Simulation summary

| Crystal | Case | Theory | Remark | Result |
|---|---|---|---|---|
| regular Si-Si bond near the Si(001)/SiO2 interface (nitrided SiO2) | 1.2 Å into the Si from interface 1, total charge 0, reaction: Si-Si + NH3 → Si-NH2 + H-Si | HSE06 + transition-state theory with a kT/h prefactor | one path at one site in one model; not checked against measurements | log10(k_forward [s⁻¹]), ZPE included, at 125 °C -11.7; log10(k_forward [s⁻¹]), ZPE included, at 400 °C -1.4; log10(k_reverse [s⁻¹]) at 125 °C, incl. ZPE -4.2; log10(k_reverse [s⁻¹]) at 400 °C, incl. ZPE 3.0 |
| •Si≡C_3 centre near the polar-face 4H-SiC/SiO2 interface | 0.8 Å into the 4H-SiC from interface 1, the Si face, (0001), of 4H-SiC against SiO2, total charge 0, reaction: Si-H + HF → Si-F + H2 | HISS + transition-state theory with a kT/h prefactor | one path at one site in one model; not checked against measurements | log10(k_forward [s⁻¹]), ZPE included, at 125 °C -5.6; log10(k_forward [s⁻¹]), ZPE included, at 400 °C 2.2; log10(k_reverse [s⁻¹]) at 125 °C, incl. ZPE -14.4; log10(k_reverse [s⁻¹]) at 400 °C, incl. ZPE -3.0 |
| near-interface Si dangling bond backed by three N, Si3N4 on the polar faces of GaN | 1.0 Å into the amorphous Si3N4 from interface 2, the N face, (000-1), of GaN against Si3N4, total charge 0, reaction: Si• + H2 → Si-H + H | HSE06 + transition-state theory with a kT/h prefactor | one path at one site in one model; not checked against measurements | log10(k_forward [s⁻¹]), ZPE included, at 125 °C 7.6; log10(k_forward [s⁻¹]), ZPE included, at 400 °C 10.0 |
| regular zinc-oxygen bond near the interface of amorphous SiO2 on amorphous InGaZnO4 | 0.6 Å into the amorphous SiO2 from interface 1, total charge 0, reaction: Zn-O + HF → Zn-F + H-O | RPBE + transition-state theory with a kT/h prefactor | one path at one site in one model; no saddle lies above both ends; not checked against measurements | log10(k_forward [s⁻¹]), ZPE included, at 125 °C -6.9; log10(k_forward [s⁻¹]), ZPE included, at 400 °C 1.4 |
| a Si dangling bond (backed by three Si) near the interface of SiO2 on Si0.75Ge0.25(001) strained to Si | 0.8 Å into the Si0.75Ge0.25 from interface 2, total charge 0, reaction: Si-H + HF → Si-F + H2 | r²SCAN + transition-state theory with a kT/h prefactor | one path at one site in one model; not checked against measurements | log10(k_forward [s⁻¹]), ZPE included, at 125 °C -3.5; log10(k_forward [s⁻¹]), ZPE included, at 400 °C 3.4; log10(k_reverse [s⁻¹]) at 125 °C, incl. ZPE -9.1; log10(k_reverse [s⁻¹]) at 400 °C, incl. ZPE 0.1 |
| a regular Zn-O bond near the interface of amorphous HfO2 on amorphous In3GaZn2O8 | 0.9 Å into the amorphous HfO2 from interface 1, total charge 0, reaction: among the atoms of Zn-O + HF, a step that breaks O-H and Hf-O and forms Zn-O, O-Hf and O-H | HISS + transition-state theory with a kT/h prefactor | one path at one site in one model; a more direct path may be much lower; more than one step, with one saddle converged; not checked against measurements | log10(k_forward [s⁻¹]), ZPE included, at 125 °C -2.1; log10(k_forward [s⁻¹]), ZPE included, at 400 °C 4.3; log10(k_reverse [s⁻¹]) at 125 °C, incl. ZPE -10.0; log10(k_reverse [s⁻¹]) at 400 °C, incl. ZPE -0.4 |
| dangling bond of Si3≡Si• type near the Si(001)/HfO2 interface | 0.7 Å into the Si from interface 2, the lower (001) face of Si against HfO2, total charge 0, reaction: Si• + NH3 → Si-NH2 + H | LC-ωPBE + transition-state theory with a kT/h prefactor | one path at one site in one model; the released atom ends up bonded, not free; more than one step, with one saddle converged; not checked against measurements | log10(k_forward [s⁻¹]), ZPE included, at 125 °C 2.2; log10(k_forward [s⁻¹]), ZPE included, at 400 °C 6.8; log10(k_reverse [s⁻¹]) at 125 °C, incl. ZPE -0.8; log10(k_reverse [s⁻¹]) at 400 °C, incl. ZPE 5.0 |
| N vacancy near the interface of a Si3N4 layer on the polar faces of Al0.25Ga0.75N | 3.4 Å into the amorphous Si3N4 from interface 1, the metal face, (0001), of Al0.25Ga0.75N against Si3N4, total charge +2, reaction: H in the N vacancy → the vacancy + H on a nearby anion | r²SCAN + transition-state theory with a kT/h prefactor | one path at one site in one model; not checked against measurements | log10(k_forward [s⁻¹]), ZPE included, at 125 °C -4.8; log10(k_forward [s⁻¹]), ZPE included, at 400 °C 2.7; log10(k_reverse [s⁻¹]) at 125 °C, incl. ZPE -7.3; log10(k_reverse [s⁻¹]) at 400 °C, incl. ZPE 1.2 |
| an As dangling bond (backed by one Al, one Ga and one In) near the interface of Al2O3 on As-terminated In0.5Ga0.5As(001) | 1.1 Å into the In0.5Ga0.5As from interface 1, the upper As-terminated (001) face of In0.5Ga0.5As against Al2O3, total charge 0, reaction: As-H → bare As + H in a nearby bond | RPBE + transition-state theory with a kT/h prefactor | one path at one site in one model; the bonds that change differ from those named; not checked against measurements | log10(k_forward [s⁻¹]), ZPE included, at 125 °C 0.6; log10(k_forward [s⁻¹]), ZPE included, at 400 °C 5.9; log10(k_reverse [s⁻¹]) at 125 °C, incl. ZPE 10.1; log10(k_reverse [s⁻¹]) at 400 °C, incl. ZPE 11.5 |
| regular Ge-Ge bond near the Ge(001)/GeO2 interface (nitrided GeO2) | 1.1 Å into the Ge from interface 2, total charge 0, reaction: among the atoms of Ge-Ge + H2O, a step that breaks Ge-Ge and O-H and forms Ge-H and Ge-H | r²SCAN+rVV10 + transition-state theory with a kT/h prefactor | one path at one site in one model; a more direct path may be much lower; not checked against measurements | log10(k_forward [s⁻¹]), ZPE included, at 125 °C -11.0; log10(k_forward [s⁻¹]), ZPE included, at 400 °C -1.0; log10(k_reverse [s⁻¹]) at 125 °C, incl. ZPE -1.0; log10(k_reverse [s⁻¹]) at 400 °C, incl. ZPE 4.9 |
| a regular Hf-O bond near the interface of amorphous HfO2 on amorphous In2O3 | 2.0 Å into the amorphous HfO2 from interface 1, total charge 0, reaction: Hf-O + H2O → Hf-OH + H-O | r²SCAN+rVV10 + transition-state theory with a kT/h prefactor | one path at one site in one model; the bonds that change differ from those named; may include a change elsewhere in the stack; not checked against measurements | log10(k_forward [s⁻¹]), ZPE included, at 125 °C -3.6; log10(k_forward [s⁻¹]), ZPE included, at 400 °C 3.4; log10(k_reverse [s⁻¹]) at 125 °C, incl. ZPE -4.6; log10(k_reverse [s⁻¹]) at 400 °C, incl. ZPE 2.8 |
| (001) silicon with a Si4O5N2 overlayer | Si dangling bond (backed by three Si, a centre of the Pb family) near the interface, 0.9 Å into the Si from interface 1, total charge +1, reaction: among the atoms of Si-H + H in a bond of the channel, a step that breaks Si-H and Si-H and forms Si-Si and H-H | HSE06 + transition-state theory with a kT/h prefactor | one path at one site in one model; a more direct path may be much lower; the H2 is bound to the site; this method missed its lab check | log10(k_forward [s⁻¹]), ZPE included, at 125 °C 0.6; log10(k_forward [s⁻¹]), ZPE included, at 400 °C 5.9 |
| oxygen vacancy (V_O) close to the interface of ZnO(11-20) with amorphous Al2O3 | 0.5 Å into the ZnO from interface 1, total charge 0, reaction: the O vacancy + H2 → 2 H on its cations | r²SCAN + transition-state theory with a kT/h prefactor | one path at one site in one model; the H2 is bound to the site; not checked against measurements | log10(k_forward [s⁻¹]), ZPE included, at 125 °C 5.5; log10(k_forward [s⁻¹]), ZPE included, at 400 °C 8.8; log10(k_reverse [s⁻¹]) at 125 °C, incl. ZPE -3.9; log10(k_reverse [s⁻¹]) at 400 °C, incl. ZPE 3.2 |
| a regular O atom near the interface of amorphous Al2O3 on β-Ga2O3(-201) | 1.0 Å into the amorphous Al2O3 from interface 2, total charge +1, reaction: O-H → H on another O, sought towards the channel's middle | r²SCAN + transition-state theory with a kT/h prefactor | one path at one site in one model; not checked against measurements | log10(k_forward [s⁻¹]), ZPE included, at 125 °C 4.7; log10(k_forward [s⁻¹]), ZPE included, at 400 °C 8.3; log10(k_reverse [s⁻¹]) at 125 °C, incl. ZPE 8.3; log10(k_reverse [s⁻¹]) at 400 °C, incl. ZPE 10.4 |
| normal O site near the interface of an amorphous HfO2 film on amorphous InGa3Zn2O8 | 5.8 Å into the amorphous HfO2 from interface 1, total charge +1, reaction: O-H → H on another O, sought towards the channel's middle | HSE06 + transition-state theory with a kT/h prefactor | one path at one site in one model; an end point may not be fully relaxed; the reactants have a lower arrangement; not checked against measurements | log10(k_forward [s⁻¹]), ZPE included, at 125 °C 10.1; log10(k_forward [s⁻¹]), ZPE included, at 400 °C 11.5 |
| near-interface Si dangling bond with two Si and one Ge back-bonds in the HfO2/SiO2/Si-strained Si0.75Ge0.25(001) stack | 0.4 Å into the Si0.75Ge0.25 from interface 1, the upper (001) face of Si0.75Ge0.25 against SiO2, total charge 0, reaction: among the atoms of Si• + HF, a step that breaks Ge-Si, Hf-F and O-H and forms Si-F and Si-H | r²SCAN+rVV10 + transition-state theory with a kT/h prefactor | one path at one site in one model; a more direct path may be much lower; not checked against measurements | log10(k_forward [s⁻¹]), ZPE included, at 125 °C -21.1; log10(k_forward [s⁻¹]), ZPE included, at 400 °C -7.0; log10(k_reverse [s⁻¹]) at 125 °C, incl. ZPE -12.1; log10(k_reverse [s⁻¹]) at 400 °C, incl. ZPE -1.7 |
| near-interface V_O in a HfO2/SiO2/Si(110) heterostructure | 1.9 Å into the amorphous SiO2 from interface 1, the upper (110) face of Si against SiO2, total charge 0, reaction: Si-Si + H2 → Si-H + H-Si | RPBE + transition-state theory with a kT/h prefactor | one path at one site in one model; not checked against measurements | log10(k_forward [s⁻¹]), ZPE included, at 125 °C -9.6; log10(k_forward [s⁻¹]), ZPE included, at 400 °C -0.2; log10(k_reverse [s⁻¹]) at 125 °C, incl. ZPE -14.1; log10(k_reverse [s⁻¹]) at 400 °C, incl. ZPE -2.8 |
| near-interface Si dangling bond with two Si and one Ge back-bonds at SiO2 on Si-strained Si0.5Ge0.5(001) | 0.8 Å into the Si0.5Ge0.5 from interface 2, total charge 0, reaction: Si• + H2 → Si-H + H | RPBE + transition-state theory with a kT/h prefactor | one path at one site in one model; the released atom ends up bonded, not free; the same calculation in HSE06 missed its lab check | log10(k_forward [s⁻¹]), ZPE included, at 125 °C 1.5; log10(k_forward [s⁻¹]), ZPE included, at 400 °C 6.4 |
| regular zinc-oxygen bond near the interface of amorphous Al2O3 on amorphous InGaZn4O7 | 0.1 Å into the amorphous InGaZn4O7 from interface 2, total charge 0, reaction: Zn-O + H2O → Zn-OH + H-O | HSE06 + transition-state theory with a kT/h prefactor | one path at one site in one model; the bonds that change differ from those named; an end point may not be fully relaxed; more than one step, with one saddle converged; not checked against measurements | log10(k_forward [s⁻¹]), ZPE included, at 125 °C -1.3; log10(k_forward [s⁻¹]), ZPE included, at 400 °C 4.7 |
| O vacancy near the interface of amorphous Al2O3 on the (001) surface of bixbyite In2O3 | 1.9 Å into the amorphous Al2O3 from interface 1, total charge +2, reaction: H in the O vacancy + H on a nearby anion → the vacancy + H2 | r²SCAN + transition-state theory with a kT/h prefactor | one path at one site in one model; not checked against measurements | log10(k_forward [s⁻¹]), ZPE included, at 125 °C -3.7; log10(k_forward [s⁻¹]), ZPE included, at 400 °C 3.3; log10(k_reverse [s⁻¹]) at 125 °C, incl. ZPE 5.7; log10(k_reverse [s⁻¹]) at 400 °C, incl. ZPE 8.9 |
| normal O site near the interface of an amorphous HfO2 film on amorphous InGaZn4O7 | 0.9 Å into the amorphous InGaZn4O7 from interface 2, total charge +1, reaction: O-H → H on another O, sought towards the channel's middle | HISS + transition-state theory with a kT/h prefactor | one path at one site in one model; not checked against measurements | log10(k_forward [s⁻¹]), ZPE included, at 125 °C 10.9; log10(k_forward [s⁻¹]), ZPE included, at 400 °C 11.9; log10(k_reverse [s⁻¹]) at 125 °C, incl. ZPE 8.5; log10(k_reverse [s⁻¹]) at 400 °C, incl. ZPE 10.5 |
| V_O defect in the interface region of a-Al2O3 on a-In3GaZn2O8 | 0.6 Å into the amorphous In3GaZn2O8 from interface 2, total charge +2, reaction: H in the O vacancy + H on a nearby anion → the vacancy + H2 | HISS + transition-state theory with a kT/h prefactor | one path at one site in one model; the reactants have a lower arrangement; not checked against measurements | log10(k_forward [s⁻¹]), ZPE included, at 125 °C -2.3; log10(k_forward [s⁻¹]), ZPE included, at 400 °C 4.1 |
| a regular Hf-O bond near the interface of amorphous HfO2 on amorphous SiO2 | 2.1 Å into the amorphous HfO2 from interface 1, total charge 0, reaction: among the atoms of Hf-O + NH3, a step that breaks Hf-O, Hf-O, Hf-O, Hf-O, Hf-O, Hf-O, Hf-O and N-H and forms Hf-O, Hf-N, Hf-O and O-H | RPBE + transition-state theory with a kT/h prefactor | one path at one site in one model; a more direct path may be much lower; an end point may not be fully relaxed; more than one step, with one saddle converged; not checked against measurements | log10(k_forward [s⁻¹]), ZPE included, at 125 °C -18.9; log10(k_forward [s⁻¹]), ZPE included, at 400 °C -5.7 |
| normal O site near the interface of an amorphous Al2O3 film on amorphous InGa3Zn2O8 | 1.2 Å into the amorphous Al2O3 from interface 1, total charge +1, reaction: O-H → H on another O, sought towards the channel's middle | HSE06 + transition-state theory with a kT/h prefactor | one path at one site in one model; the reactants have a lower arrangement; not checked against measurements | log10(k_forward [s⁻¹]), ZPE included, at 125 °C 8.8; log10(k_forward [s⁻¹]), ZPE included, at 400 °C 10.7 |